DFT results

Q: What does hybrid DFT (HSE06) give for NbTaHf₂N₄ in P3m1?
A: The electronic density of states near the Fermi level (within about 0.2 eV) is 0.158 states/eV per atom.

Q: What does GW (G₀W₀@HSE06) give for BaSr3Mg2P4 in Cm?
A: The calculated bandgap is 2.16 eV.

Q: What does DFT (r2SCAN) give for copper germanium sulfide in Cmc2₁?
A: The lattice parameter a is 11.09 angstrom, the lattice parameter b is 6.437 angstrom, the lattice parameter c is 6.148 angstrom, the theoretical density is 4.477 g/cm³ and the average nearest-neighbor distance is 2.244 angstrom.
Experiment gives Cu2GeS3 (tetragonal) a density of 4.43 g/cm³ (300 K, low-temperature allotrope).

Q: What does DFT-PBEsol give for Pt₂Co in Immm?
A: The lowest ω_opt(Γ) (< 0 if imaginary) is 105.8 cm-1.

Task: estimate the vdW-DF3-opt1 result for Pb₂AlYMg in P3m1.
Answer: calculated bandgap 0.00 eV

Task: estimate the rVV10 result for VWN in P2/m (remark: doubtful: it includes the strain energy of another functional's geometry).
Answer: formation energy from the elements -0.46 eV/atom

Task: estimate the DFT (r2SCAN) result for Cd₂ZnMg₂S₂Te₃ in Cm.
Answer: hole effective mass mh* harmonically averaged over directions 0.531 m_e, highest phonon frequency at q = 0 for the cell used in the calculation 340.1 cm-1 and enthalpy of mixing ΔH_mix from the Imm2 end members Mg₂Cd₃S₂Te₃ and Mg₂Zn₃S₂Te₃ 7.335 meV per atom

Q: What does PET-OMat-S+D3(BJ) (machine-learned potential) give for Zn₄MgS₃Te₂ in Imm2?
A: The formation energy from the elements is -0.72 eV/atom.

Q: What does DFT-PBEsol give for Zr5Ga in Cmmm (remark: doubtful: the average over energy may be far from the value at the Fermi level itself, and can even change the other way)?
A: The electronic density of states near the Fermi level (within about 0.2 eV) is 1.074 states/eV per atom.

Task: estimate the DFT-PBEsol result for SnK₂Cl₂I₄ in C2/m (remark: without LO-TO splitting).
Answer: ω_max(Γ) 262 cm-1

Q: What does DFT-PBEsol give for ScSO in Cmce?
A: The bulk modulus K is 126 GPa.

Q: What does hybrid DFT (HSE06) give for FeLaSr₂O₆ in Fm3̄m (remark: not the ground state)?
A: The formation energy from the elements is -2.34 eV/atom.